Calculated properties

[transition-state theory on HSE06-D3(BJ)//r2SCAN+rVV10] amorphous SiO2 with 4.1 OH per nm², reaction O-[C3H9Si]* + RuCpEt(CO)2 → O-Ru(C5H5)(CO)2* + [C3H9Si]Et (RuCpEt(CO)2 = dicarbonyl(cyclopentadienyl)(ethyl)ruthenium) at a full inhibitor layer of (dimethylamino)trimethylsilane (bound by SiMe3(NMe2) + H* → SiC3H9* + C2H7N; 2.8 per nm²), 1.45 nm² cell, gas at 10 Pa (remark: not checked against measurements; from a constrained structure, not a true saddle; one patch of a glass that a learned potential made; the slab has a lower form; with estimated vibrations): log10(k/s⁻¹) from the adsorbed state at 250 °C = -25.7
[transition-state theory on rev-vdW-DF2//r2SCAN+rVV10] amorphous Si₃N₄, surface groups: 4.3 NH₂/nm² + 4.3 NH/nm², reaction Ru(tmm)(CO)3 → Ru(tmm)(CO)2* + CO (Ru(tmm)(CO)3 = tricarbonyl(trimethylenemethane)ruthenium) at a full inhibitor layer of butylamine (bound by BuNH2 → C4H11N*; 1.7 per nm²), supercell area 1.16 nm², p_gas = 10 Pa (remark: not checked against measurements; an unconfirmed saddle; its edge-sharing tetrahedra may be unusually reactive; one patch of a glass that a learned potential made; the reference layer relaxed to a lower form; the slab has a lower form; with estimated vibrations): log10(k/s⁻¹) from the adsorbed state at 250 °C = -4.3
[transition-state theory on ωB97M-V//r2SCAN+rVV10] OH-terminated amorphous Al₂O₃ (7.2 OH nm⁻²), reaction O-H* + MoCp2H2 → O-MoH2(C5H5)* + CpH (MoCp2H2 = bis(cyclopentadienyl)dihydridomolybdenum) at a full inhibitor layer of acetic acid (bound by AcOH + OH* → C2H3O2* + H2O; 5.4 per nm²), less one molecule per cell,, supercell area 1.11 nm², p_gas = 10 Pa (remark: not checked against measurements; a higher saddle may lie on the way; an unconfirmed saddle; one patch of a glass that a learned potential made; the reference layer relaxed to a lower form; the slab has a lower form; with estimated vibrations): log10(k/s⁻¹) from the adsorbed state at 250 °C = -27.3